We ran rSCAN on niobium (Nb) [Im-3m, #229] and found that its electronic DOS in a window of about ±0.2 eV centered on the Fermi energy is 1.474 states/eV per atom and its Fermi velocity averaged over the Fermi surface is 5.773 10⁵ m/s.
We ran DFT (LDA) on RuNbO4 [Cmmm, #65] (ε_[100] = +3.6%, uniaxial) (remark: doubtful: the average over energy may be far from the value at the Fermi level itself, and can even change the other way) and found that its electronic DOS in a window of about ±0.2 eV centered on the Fermi energy is 0.819 states/eV per atom.
We ran DFT (LDA) on PtAgCuAl [Pmmm, #47] (ε_[010] = -0.5%, uniaxial) and found that its electronic DOS in a window of about ±0.2 eV centered on the Fermi energy is 0.374 states/eV per atom and its Fermi velocity averaged over the Fermi surface is 7.161 10⁵ m/s.
When HfZrW2P4 [Pmm2, #25] (-0.75% isotropic strain within the (010) plane) is calculated with DFT-PBE (remark: doubtful), the electronic DOS in a window of about ±0.2 eV centered on the Fermi energy is 0.143 states/eV per atom.
We ran DFT-PBE on VTiGe2 [Cmmm, #65] (using the HfTiGe2 cell parameters) and found that its electronic DOS in a window of about ±0.2 eV centered on the Fermi energy is 0.910 states/eV per atom and its Fermi velocity averaged over the Fermi surface is 2.559 10⁵ m/s.
We ran DFT-PBE on an ultrathin sheet of SrZrTe6 and found that its electronic DOS in a window of about ±0.2 eV centered on the Fermi energy is 0.384 states/eV per atom.
We ran DFT-r2SCAN on TiMo7 [C2/m] (-1% uniaxial strain along [001]) and found that its electronic DOS in a window of about ±0.2 eV centered on the Fermi energy is 0.473 states/eV per atom and its longitudinal stress in uniaxial tension (+) or compression (−) is -2.491 GPa.
We ran revPBE+D3(BJ) on SrAuSi3 [I4mm, #107] ((001) in-plane biaxial strain of +2.25%, no out-of-plane cell relaxation) and found that its electronic DOS in a window of about ±0.2 eV centered on the Fermi energy is 0.270 states/eV per atom and its average in-plane stress (tensile positive) is 4.142 GPa.